Relaxed structures from a DFT study of a Ge dangling bond (backed by three O) near the interface of nitrided GeO2 on Ge(001)

They can include metastable forms and reference structures, such as a clean host or a free molecule. Learned potentials proposed many of the starting structures, and made any amorphous part.

A reaction's end (Ge125H5N8O57, net moment 1 μB), relaxed in r2SCAN:
195
Lattice="11.3532 0 0 0 11.3532 0 0.4159 -0.037 28.0251" pbc="T T T"
O 5.534 0.051 0.187
O 5.678 5.469 0.178
O 0.177 6.186 0.2
Ge 6.968 6.558 0.783
Ge 4.52 10.053 0.781
Ge 1.192 0.95 0.857
Ge 10.656 10.595 0.948
Ge 4.49 4.406 0.992
Ge 1.527 7.083 1.019
Ge 9.567 3.576 1.052
Ge 7.72 1.935 1.206
Ge 5.897 8.458 2.062
Ge 0.172 2.74 2.218
Ge 8.634 5.534 2.246
Ge 0.175 8.687 2.24
Ge 2.953 11.276 2.243
Ge 8.809 0.07 2.32
Ge 5.82 2.855 2.373
Ge 2.965 5.676 2.38
Ge 10.075 7.107 3.544
Ge 7.321 9.878 3.548
Ge 4.383 1.361 3.657
Ge 1.55 4.182 3.67
Ge 4.45 7.156 3.656
Ge 10.156 1.436 3.818
Ge 7.223 4.273 3.812
Ge 1.612 9.915 3.78
Ge 0.132 5.668 5.02
Ge 8.682 8.483 5.045
Ge 5.866 11.286 5.01
Ge 2.976 2.784 5.1
Ge 5.82 5.735 5.141
Ge 3.042 8.5 5.14
Ge 8.681 2.844 5.169
Ge 0.198 11.345 5.181
Ge 7.253 1.363 6.492
Ge 4.395 4.246 6.496
Ge 10.098 4.29 6.531
Ge 1.583 7.039 6.483
Ge 7.263 7.13 6.536
Ge 4.461 9.93 6.522
Ge 10.099 9.896 6.511
Ge 1.589 1.41 6.585
Ge 5.827 2.809 7.886
Ge 2.986 5.642 7.943
Ge 8.679 5.7 7.931
Ge 0.175 8.47 7.902
Ge 3.027 11.331 7.941
Ge 8.677 11.324 7.929
Ge 0.153 2.852 7.957
Ge 5.845 8.519 7.971
Ge 4.423 1.407 9.338
Ge 7.24 4.257 9.294
Ge 10.109 7.095 9.35
Ge 1.606 9.877 9.332
Ge 10.077 1.417 9.371
Ge 1.578 4.239 9.385
Ge 4.407 7.074 9.377
Ge 7.272 9.932 9.372
Ge 0.176 11.295 10.726
Ge 5.838 0.003 10.75
Ge 3.006 2.797 10.768
Ge 8.627 2.882 10.752
Ge 5.845 5.638 10.767
Ge 0.165 5.687 10.768
Ge 2.996 8.489 10.823
Ge 8.689 8.5 10.765
Ge 1.604 1.329 12.154
Ge 7.179 1.477 12.159
Ge 4.424 4.207 12.186
Ge 10.05 4.322 12.166
Ge 1.559 7.057 12.249
Ge 7.276 7.075 12.18
Ge 4.47 9.931 12.202
Ge 10.119 9.894 12.177
Ge 8.655 0.053 13.433
Ge 11.457 2.785 13.412
Ge 3.019 5.592 13.6
Ge 5.89 8.488 13.613
Ge 3.064 11.327 13.644
Ge 5.757 2.802 13.708
Ge 8.681 5.752 13.689
Ge 11.463 8.454 13.686
Ge 10.027 1.449 14.854
Ge 1.499 4.096 14.853
Ge 7.332 10.033 14.914
Ge 7.27 4.235 15.008
Ge 4.447 7.047 14.992
Ge 1.628 9.88 14.994
Ge 4.358 1.369 15.25
Ge 9.972 7.209 15.296
Ge 11.536 0.079 16.145
Ge 0.319 5.694 16.24
Ge 8.712 2.846 16.35
Ge 6.002 5.792 16.397
Ge 2.748 8.13 16.354
Ge 2.494 2.546 16.504
Ge 9.019 9.266 16.522
Ge 5.946 11.271 16.504
O 1.68 6.753 16.563
O 7.197 7.036 16.901
N 1.182 1.334 17.174
H 9.653 3.683 17.208
N 10.428 10.314 17.184
O 4.937 10.139 17.442
Ge 7.215 1.583 17.786
O 11.508 4.771 17.779
O 5.696 2.509 18.008
N 2.934 3.622 17.998
O 5.343 5.283 17.961
O 3.157 8.219 18.067
N 8.05 9.38 18.131
Ge 7.295 7.764 18.513
Ge 4.673 3.793 18.588
Ge 4.527 9.023 18.734
Ge 1.516 0.651 18.822
Ge 1.532 4.461 18.843
Ge 11.07 9.629 18.785
O 1.349 10.253 18.798
O 11.191 7.886 18.873
O 3.187 0.949 19.202
O 5.716 7.849 19.214
N 8.171 1.119 19.334
O 8.357 6.803 19.469
Ge 8.39 10.608 19.52
O 1.877 6.002 19.588
O 8.56 3.997 19.794
O 0.382 0.976 20.105
O 10.008 10.191 20.072
O 0.952 3.607 20.244
Ge 0.484 6.891 20.171
O 4.81 3.829 20.335
O 4.12 9.736 20.264
Ge 3.897 0.059 20.543
Ge 8.87 5.561 20.548
Ge 8.435 2.436 20.64
O 5.378 0.939 20.714
O 7.175 10.1 20.655
O 10.571 5.862 20.835
Ge 11.607 2.335 21.179
Ge 5.376 2.549 21.399
O 1.164 7.888 21.427
O 9.908 2.386 21.614
O 7.084 2.687 21.778
O 2.796 0.167 21.884
O 7.99 5.593 22.074
O 8.392 8.373 22.417
Ge 7.346 9.854 22.393
O 1.195 2.286 22.67
O 4.187 2.593 22.71
Ge 2.772 1.558 22.947
Ge 7.532 6.99 23.019
O 5.801 7.364 22.958
O 8.351 11.239 22.984
Ge 1.57 7.473 23.065
O 1.706 5.699 23.251
O 5.132 10.786 23.316
H 4.384 10.187 23.447
O 3.147 8.15 23.483
O 11.615 8.3 23.904
Ge 4.56 7.348 24.184
H 5.532 10.944 24.188
O 2.923 0.905 24.553
O 4.247 5.666 24.569
Ge 8.603 -0.006 24.71
Ge 2.573 5.164 24.713
O 7.791 6.843 24.723
O 9.404 1.5 25.117
O 2.645 3.494 25.23
H 7.224 4.072 25.163
Ge 11.09 9.352 25.192
O 9.4 9.844 25.195
O 0.444 10.962 25.232
O 6.954 11.316 25.428
N 8.152 4.177 25.553
O 10.396 5.859 25.669
O 4.951 8.223 25.661
Ge 2.034 0.046 25.786
O 1.846 6.287 25.83
Ge 8.65 5.872 25.872
O 5.026 1.884 26.142
O 2.692 9.808 26.061
Ge 8.913 2.726 26.298
Ge 3.439 2.571 26.551
Ge 11.66 6.633 26.564
O 11.376 8.372 26.625
Ge 6.364 0.936 26.787
Ge 3.906 8.878 26.933
N 2.25 1.26 27.131
O 10.229 3.375 27.282
N 7.766 1.862 27.416
O 8.371 6.774 27.357
H 10.473 10.302 27.602
O 3.729 3.725 27.835
O 3.11 7.585 27.822

A reaction's end (Ge125H5N8O57, net moment 1 μB), relaxed in r2SCAN:
195
Lattice="11.3532 0 0 0 11.3532 0 0.4159 -0.037 28.0251" pbc="T T T"
O 5.104 0.349 0.033
O 5.644 5.497 0.179
O 0.158 6.188 0.187
H 7.527 9.53 0.433
Ge 4.545 10.124 0.683
Ge 6.98 6.533 0.756
Ge 1.245 0.947 0.86
Ge 4.464 4.423 0.997
Ge 1.518 7.075 1.007
Ge 10.672 10.627 0.962
Ge 9.562 3.582 1.061
Ge 7.71 1.933 1.199
Ge 6.511 8.896 1.426
Ge 0.2 2.752 2.202
Ge 0.165 8.685 2.225
Ge 8.604 5.519 2.282
Ge 2.979 11.218 2.26
Ge 8.852 0.118 2.367
Ge 5.805 2.853 2.362
Ge 2.955 5.691 2.402
Ge 10.072 7.098 3.542
Ge 7.361 9.896 3.537
Ge 4.385 1.343 3.65
Ge 1.553 4.178 3.68
Ge 4.411 7.114 3.742
Ge 10.196 1.485 3.833
Ge 7.206 4.244 3.835
Ge 1.599 9.891 3.788
Ge 0.127 5.658 5.025
Ge 8.677 8.469 5.041
Ge 5.864 11.262 4.999
Ge 2.978 2.766 5.099
Ge 8.684 2.838 5.19
Ge 5.813 5.704 5.177
Ge 3.015 8.49 5.177
Ge 0.199 11.342 5.184
Ge 7.256 1.334 6.492
Ge 4.384 4.211 6.522
Ge 10.095 4.286 6.549
Ge 1.563 7.018 6.512
Ge 7.263 7.118 6.544
Ge 4.458 9.921 6.531
Ge 10.091 9.887 6.509
Ge 1.593 1.396 6.595
Ge 5.833 2.778 7.899
Ge 8.68 5.697 7.949
Ge 0.16 8.464 7.918
Ge 8.678 11.308 7.939
Ge 0.155 2.841 7.965
Ge 2.982 5.625 7.959
Ge 5.843 8.507 7.977
Ge 3.032 11.322 7.956
Ge 7.24 4.24 9.3
Ge 1.605 9.864 9.341
Ge 4.427 1.389 9.36
Ge 10.078 1.403 9.379
Ge 1.575 4.223 9.401
Ge 4.408 7.061 9.385
Ge 10.106 7.087 9.372
Ge 7.272 9.917 9.382
Ge 0.178 11.282 10.736
Ge 5.843 -0.015 10.769
Ge 3.008 2.784 10.782
Ge 8.631 2.871 10.76
Ge 5.846 5.622 10.775
Ge 0.168 5.676 10.784
Ge 2.997 8.475 10.834
Ge 8.684 8.491 10.783
Ge 1.606 1.313 12.165
Ge 7.187 1.465 12.17
Ge 4.426 4.195 12.197
Ge 10.054 4.309 12.179
Ge 7.277 7.059 12.191
Ge 4.471 9.913 12.217
Ge 10.12 9.883 12.189
Ge 1.564 7.043 12.266
Ge 8.666 0.046 13.45
Ge 11.461 2.771 13.423
Ge 3.026 5.577 13.62
Ge 5.894 8.47 13.625
Ge 5.761 2.79 13.714
Ge 8.686 5.742 13.701
Ge 11.463 8.442 13.697
Ge 3.066 11.313 13.657
Ge 10.039 1.44 14.877
Ge 1.504 4.075 14.868
Ge 7.338 10.02 14.919
Ge 7.272 4.224 15.012
Ge 4.456 7.033 15.013
Ge 1.625 9.869 15.005
Ge 4.365 1.358 15.257
Ge 9.979 7.195 15.312
Ge 11.549 0.071 16.174
Ge 0.322 5.67 16.256
Ge 8.715 2.843 16.36
Ge 6.016 5.775 16.416
Ge 2.744 8.114 16.355
Ge 2.506 2.53 16.523
Ge 9.029 9.261 16.529
Ge 5.952 11.258 16.506
O 1.692 6.724 16.564
O 7.235 6.998 16.923
N 1.209 1.31 17.208
H 9.645 3.683 17.227
N 10.43 10.312 17.207
O 4.922 10.144 17.445
Ge 7.219 1.572 17.789
O 11.521 4.748 17.798
O 5.688 2.464 18.043
N 2.949 3.612 18.009
O 5.379 5.25 17.984
O 3.142 8.214 18.068
N 8.037 9.386 18.127
Ge 7.296 7.764 18.518
Ge 4.684 3.771 18.606
Ge 4.515 9.017 18.728
Ge 11.076 9.613 18.801
O 1.354 10.236 18.828
Ge 1.533 0.634 18.864
Ge 1.548 4.447 18.861
O 11.185 7.868 18.857
O 5.706 7.838 19.187
O 3.191 0.937 19.292
N 8.175 1.118 19.343
O 8.353 6.861 19.536
Ge 8.399 10.61 19.506
O 1.88 5.994 19.6
O 8.508 4.018 19.812
O 0.375 0.954 20.129
O 9.998 10.163 20.084
Ge 0.472 6.872 20.161
O 1.006 3.569 20.262
O 4.117 9.7 20.269
O 4.81 3.801 20.354
Ge 3.907 0.009 20.612
Ge 8.431 2.447 20.647
Ge 8.857 5.574 20.568
O 7.174 10.105 20.644
O 5.389 0.891 20.804
O 10.573 5.81 20.796
Ge 11.615 2.323 21.195
Ge 5.373 2.528 21.425
O 1.082 7.89 21.429
O 9.911 2.411 21.608
O 7.085 2.678 21.796
O 2.839 0.109 21.973
O 8.031 5.659 22.116
Ge 7.343 9.989 22.365
O 8.209 8.48 22.564
O 1.192 2.245 22.692
O 4.186 2.575 22.734
O 5.706 7.228 22.91
Ge 2.773 1.535 22.982
O 8.362 11.278 23.008
Ge 7.433 7.005 23.056
Ge 1.485 7.476 23.072
O 5.762 10.095 23.11
O 1.598 5.7 23.262
O 3.051 8.152 23.47
O 11.533 8.327 23.898
H 5.853 10.582 23.947
Ge 4.479 7.38 24.141
O 2.975 0.896 24.59
O 4.167 5.694 24.556
Ge 8.598 0.028 24.745
Ge 2.504 5.195 24.713
O 7.737 6.837 24.752
O 9.443 1.505 25.135
H 7.235 4.029 25.092
O 2.553 3.528 25.25
Ge 11.066 9.378 25.208
O 9.374 9.878 25.229
O 0.446 10.98 25.22
O 6.927 0.036 25.405
N 8.161 4.142 25.484
O 10.401 5.858 25.599
O 4.905 8.229 25.625
Ge 2.04 0.038 25.799
Ge 8.657 5.83 25.822
O 1.813 6.355 25.822
O 5.066 2.143 26.01
O 2.592 9.775 26.149
Ge 8.915 2.73 26.3
Ge 3.428 2.619 26.526
Ge 11.616 6.647 26.555
O 11.307 8.381 26.637
Ge 6.29 1.077 26.7
Ge 3.882 8.86 26.921
N 2.282 1.268 27.129
O 10.206 3.419 27.287
N 7.756 1.857 27.404
O 8.46 6.625 27.369
H 10.475 10.35 27.619
O 3.688 3.732 27.863
O 3.155 7.552 27.853

A reaction's end (Ge125H5N8O57, net moment 1 μB), relaxed in r2SCAN:
195
Lattice="11.3532 0 0 0 11.3532 0 0.4159 -0.037 28.0251" pbc="T T T"
O 5.538 0.034 0.161
O 5.666 5.471 0.183
O 0.138 6.195 0.212
Ge 6.953 6.566 0.782
Ge 4.515 10.051 0.774
Ge 1.187 0.954 0.856
Ge 10.649 10.599 0.949
Ge 4.471 4.413 0.991
Ge 1.488 7.078 1.045
Ge 9.56 3.581 1.051
Ge 7.711 1.938 1.201
Ge 5.886 8.462 2.065
Ge 0.164 2.742 2.218
Ge 8.623 5.539 2.241
Ge 2.951 11.279 2.237
Ge 8.799 0.074 2.317
Ge 0.154 8.694 2.255
Ge 5.808 2.858 2.366
Ge 2.947 5.676 2.387
Ge 7.316 9.878 3.548
Ge 10.061 7.108 3.551
Ge 4.377 1.363 3.654
Ge 1.543 4.177 3.677
Ge 4.44 7.156 3.656
Ge 10.15 1.436 3.817
Ge 7.215 4.274 3.806
Ge 1.609 9.92 3.778
Ge 0.125 5.669 5.02
Ge 8.673 8.485 5.05
Ge 5.861 11.288 5.007
Ge 2.973 2.782 5.102
Ge 5.814 5.735 5.138
Ge 3.036 8.503 5.139
Ge 0.196 -0.005 5.18
Ge 8.676 2.847 5.165
Ge 7.251 1.364 6.488
Ge 4.392 4.246 6.494
Ge 10.093 4.29 6.53
Ge 1.58 7.04 6.481
Ge 7.256 7.13 6.536
Ge 4.458 9.931 6.52
Ge 10.097 9.897 6.508
Ge 1.586 1.409 6.586
Ge 5.827 2.809 7.883
Ge 2.985 5.644 7.94
Ge 8.677 5.702 7.93
Ge 0.174 8.472 7.9
Ge 3.026 11.331 7.941
Ge 8.677 11.327 7.925
Ge 0.151 2.854 7.955
Ge 5.841 8.521 7.969
Ge 4.425 1.406 9.336
Ge 7.24 4.256 9.291
Ge 10.109 7.096 9.347
Ge 1.606 9.876 9.331
Ge 10.078 1.417 9.368
Ge 1.578 4.241 9.381
Ge 4.407 7.074 9.373
Ge 7.274 9.933 9.367
Ge 5.843 0.004 10.748
Ge 8.63 2.884 10.748
Ge 0.178 11.295 10.723
Ge 3.007 2.799 10.763
Ge 5.848 5.639 10.761
Ge 0.168 5.688 10.765
Ge 2.999 8.489 10.821
Ge 8.691 8.504 10.761
Ge 1.608 1.329 12.149
Ge 7.187 1.478 12.156
Ge 4.428 4.207 12.179
Ge 10.056 4.322 12.162
Ge 1.564 7.057 12.247
Ge 7.281 7.075 12.172
Ge 4.476 9.928 12.198
Ge 10.121 9.896 12.175
Ge 8.662 0.057 13.436
Ge 11.462 2.784 13.409
Ge 3.025 5.589 13.596
Ge 5.896 8.483 13.607
Ge 3.073 11.329 13.637
Ge 5.763 2.805 13.699
Ge 8.689 5.756 13.68
Ge 11.469 8.457 13.681
Ge 1.51 4.089 14.85
Ge 10.039 1.452 14.861
Ge 7.342 10.023 14.908
Ge 7.277 4.239 14.995
Ge 4.455 7.04 14.989
Ge 1.636 9.884 14.985
Ge 4.374 1.367 15.242
Ge 9.985 7.204 15.289
Ge 11.555 0.083 16.15
Ge 0.332 5.688 16.234
Ge 8.721 2.862 16.344
Ge 2.754 8.129 16.34
Ge 6.015 5.787 16.397
Ge 2.514 2.543 16.503
Ge 9.041 9.261 16.507
Ge 5.965 11.273 16.496
O 1.69 6.751 16.561
O 7.209 7.035 16.893
N 1.208 1.329 17.191
H 9.656 3.704 17.203
N 10.449 10.309 17.178
O 4.93 10.2 17.477
Ge 7.234 1.586 17.776
O 11.527 4.764 17.774
N 2.959 3.631 17.985
O 5.397 5.255 17.972
O 3.17 8.224 18.049
O 5.693 2.461 18.051
N 8.062 9.386 18.107
Ge 7.305 7.774 18.5
Ge 4.692 3.779 18.591
Ge 4.531 9.034 18.725
Ge 1.524 0.651 18.844
Ge 1.554 4.46 18.835
Ge 11.093 9.618 18.776
O 1.371 10.252 18.801
O 11.203 7.874 18.852
O 5.722 7.858 19.191
O 3.173 0.988 19.299
N 8.191 1.121 19.324
O 8.367 6.824 19.468
Ge 8.414 10.61 19.494
O 1.881 5.996 19.595
O 8.53 4.005 19.785
O 0.392 0.944 20.139
O 10.024 10.178 20.057
O 0.996 3.567 20.22
Ge 0.473 6.874 20.16
O 4.804 3.805 20.342
O 4.103 9.722 20.261
Ge 8.853 5.567 20.544
Ge 3.905 0.039 20.579
Ge 8.441 2.442 20.629
O 7.197 10.088 20.618
O 5.396 0.893 20.807
O 10.566 5.824 20.8
Ge 11.614 2.334 21.173
Ge 5.388 2.541 21.41
O 1.112 7.874 21.429
O 9.917 2.415 21.6
O 7.096 2.685 21.776
O 2.909 0.113 22.01
O 7.978 5.62 22.068
O 8.356 8.4 22.438
Ge 7.361 9.896 22.365
O 1.204 2.27 22.666
O 4.208 2.593 22.733
O 5.771 7.373 22.943
Ge 2.78 1.58 22.979
Ge 7.492 7.007 23.022
O 8.396 11.258 22.962
Ge 1.499 7.447 23.071
O 1.619 5.676 23.273
H 4.104 10.415 23.358
O 3.049 8.146 23.496
O 4.973 10.093 23.636
O 11.536 8.28 23.896
Ge 4.519 7.432 24.162
H 5.328 10.718 24.283
O 4.213 5.714 24.488
O 2.96 0.893 24.572
Ge 8.604 0.023 24.698
Ge 2.568 5.182 24.703
O 7.783 6.86 24.72
O 9.405 1.53 25.103
O 2.663 3.499 25.207
H 7.183 4.086 25.222
Ge 11.072 9.356 25.187
O 9.391 9.878 25.21
O 0.462 10.954 25.197
O 6.947 -0.001 25.386
N 8.127 4.193 25.573
O 10.377 5.861 25.679
O 4.916 8.106 25.74
Ge 2.037 0.034 25.795
Ge 8.631 5.889 25.874
O 1.84 6.267 25.86
O 2.676 9.798 26.096
O 5.027 1.904 26.154
Ge 8.906 2.74 26.298
Ge 3.43 2.58 26.545
Ge 11.647 6.635 26.567
O 11.369 8.377 26.62
Ge 6.364 0.937 26.771
Ge 3.888 8.853 26.954
N 2.239 1.267 27.127
O 10.227 3.377 27.283
N 7.77 1.852 27.408
O 8.348 6.796 27.356
H 10.471 10.301 27.601
O 3.707 3.732 27.834
O 3.077 7.592 27.871

A reaction's end (Ge125H5N8O57, net moment 1 μB), relaxed in r2SCAN:
195
Lattice="11.3532 0 0 0 11.3532 0 0.4159 -0.037 28.0251" pbc="T T T"
O 5.533 0.042 0.173
O 5.669 5.473 0.183
O 0.142 6.208 0.212
Ge 6.948 6.571 0.798
Ge 4.516 10.047 0.768
Ge 1.188 0.95 0.852
Ge 10.653 10.6 0.944
Ge 4.474 4.409 0.987
Ge 1.523 7.082 1.008
Ge 9.562 3.581 1.053
Ge 7.714 1.935 1.201
Ge 5.883 8.463 2.072
Ge 0.168 2.741 2.214
Ge 8.627 5.539 2.242
Ge 0.178 8.693 2.232
Ge 2.953 11.275 2.234
Ge 8.804 0.071 2.316
Ge 5.812 2.857 2.364
Ge 2.953 5.677 2.38
Ge 10.077 7.109 3.536
Ge 7.319 9.879 3.548
Ge 4.381 1.361 3.65
Ge 1.546 4.179 3.671
Ge 4.44 7.155 3.658
Ge 10.153 1.436 3.814
Ge 7.218 4.273 3.806
Ge 1.613 9.919 3.775
Ge 0.129 5.669 5.016
Ge 8.685 8.484 5.041
Ge 5.865 11.288 5.007
Ge 2.976 2.782 5.096
Ge 5.818 5.735 5.138
Ge 3.037 8.502 5.14
Ge 0.198 -0.006 5.177
Ge 8.679 2.846 5.163
Ge 7.253 1.364 6.488
Ge 4.395 4.245 6.492
Ge 10.096 4.29 6.526
Ge 1.582 7.039 6.481
Ge 7.264 7.13 6.53
Ge 4.461 9.931 6.518
Ge 10.1 9.896 6.507
Ge 1.591 1.409 6.582
Ge 5.829 2.809 7.883
Ge 2.987 5.643 7.939
Ge 8.681 5.701 7.928
Ge 0.176 8.471 7.9
Ge 3.03 11.331 7.939
Ge 8.679 11.326 7.924
Ge 0.155 2.854 7.952
Ge 5.847 8.52 7.965
Ge 4.428 1.406 9.336
Ge 7.243 4.256 9.29
Ge 10.113 7.095 9.348
Ge 1.61 9.876 9.329
Ge 10.081 1.417 9.366
Ge 1.581 4.239 9.38
Ge 4.412 7.074 9.371
Ge 7.276 9.932 9.367
Ge 5.845 0.003 10.749
Ge 8.633 2.884 10.747
Ge 0.181 11.294 10.721
Ge 3.009 2.798 10.763
Ge 5.85 5.638 10.762
Ge 0.172 5.687 10.767
Ge 3.002 8.487 10.821
Ge 8.693 8.502 10.76
Ge 1.61 1.327 12.148
Ge 7.19 1.477 12.155
Ge 4.429 4.207 12.18
Ge 10.058 4.322 12.163
Ge 7.283 7.075 12.173
Ge 4.476 9.928 12.2
Ge 10.125 9.894 12.173
Ge 1.569 7.055 12.251
Ge 8.669 0.057 13.433
Ge 11.465 2.783 13.408
Ge 3.031 5.589 13.605
Ge 5.899 8.485 13.609
Ge 3.069 11.326 13.639
Ge 5.764 2.803 13.697
Ge 8.69 5.756 13.683
Ge 11.468 8.454 13.682
Ge 10.044 1.45 14.86
Ge 1.51 4.087 14.852
Ge 7.345 10.031 14.906
Ge 7.276 4.237 14.994
Ge 4.463 7.046 14.998
Ge 1.631 9.88 14.988
Ge 4.37 1.368 15.239
Ge 9.984 7.205 15.297
Ge 11.555 0.081 16.159
Ge 0.327 5.681 16.241
Ge 8.719 2.856 16.339
Ge 2.75 8.126 16.34
Ge 6.023 5.787 16.403
Ge 2.511 2.539 16.503
Ge 9.035 9.27 16.516
Ge 5.956 11.27 16.49
O 1.69 6.743 16.551
O 7.247 7.002 16.918
N 1.215 1.32 17.193
H 9.649 3.694 17.208
N 10.438 10.32 17.193
O 4.929 10.157 17.432
Ge 7.225 1.584 17.768
O 11.525 4.757 17.782
O 5.697 2.475 18.039
N 2.954 3.619 17.989
O 5.382 5.26 17.969
O 3.151 8.224 18.052
N 8.045 9.396 18.115
Ge 7.306 7.774 18.509
Ge 4.686 3.781 18.59
Ge 4.523 9.028 18.714
Ge 1.542 0.645 18.847
Ge 1.553 4.453 18.843
Ge 11.085 9.625 18.788
O 1.363 10.247 18.814
O 11.198 7.881 18.856
O 5.714 7.85 19.174
O 3.2 0.948 19.277
N 8.188 1.131 19.318
O 8.361 6.884 19.54
Ge 8.407 10.623 19.49
O 1.893 6 19.577
O 8.533 4.038 19.79
O 0.386 0.965 20.116
O 10.006 10.177 20.07
Ge 0.493 6.881 20.151
O 1.016 3.582 20.251
O 4.797 3.811 20.339
O 4.124 9.71 20.255
Ge 3.913 0.02 20.598
Ge 8.446 2.463 20.616
Ge 8.873 5.59 20.56
O 7.181 10.129 20.631
O 5.395 0.901 20.793
O 10.59 5.828 20.793
Ge 11.626 2.333 21.182
Ge 5.375 2.541 21.404
O 1.128 7.877 21.424
O 9.919 2.421 21.588
O 7.091 2.704 21.751
O 2.845 0.121 21.959
O 8.048 5.665 22.109
Ge 7.352 9.999 22.352
O 8.21 8.485 22.533
O 1.2 2.255 22.682
O 4.195 2.582 22.725
O 5.709 7.215 22.91
Ge 2.781 1.542 22.975
Ge 7.442 7.011 23.043
O 8.369 11.29 22.999
Ge 1.513 7.449 23.067
O 5.77 10.097 23.098
O 1.646 5.675 23.261
O 3.061 8.141 23.501
O 11.541 8.272 23.891
H 5.865 10.556 23.95
H 6.712 2.288 24.104
Ge 4.501 7.378 24.157
O 2.983 0.89 24.579
O 4.192 5.698 24.603
Ge 8.621 0.036 24.734
Ge 2.536 5.166 24.723
O 7.741 6.885 24.742
O 9.414 1.548 25.115
O 2.627 3.488 25.225
Ge 11.089 9.36 25.177
O 9.409 9.883 25.196
O 0.473 10.959 25.17
H 7.126 4.098 25.33
O 6.97 11.308 25.429
N 8.094 4.215 25.607
O 4.932 8.241 25.633
O 10.34 5.873 25.686
Ge 2.047 0.03 25.784
O 1.792 6.272 25.844
Ge 8.597 5.915 25.892
O 5.029 1.911 26.169
O 2.624 9.783 26.151
Ge 8.895 2.759 26.307
Ge 3.423 2.574 26.549
Ge 11.614 6.642 26.571
O 11.35 8.385 26.618
Ge 6.36 0.935 26.775
Ge 3.901 8.857 26.929
N 2.239 1.257 27.125
O 10.227 3.385 27.284
N 7.769 1.851 27.409
O 8.328 6.833 27.368
H 10.476 10.313 27.594
O 3.704 3.732 27.835
O 3.136 7.545 27.823
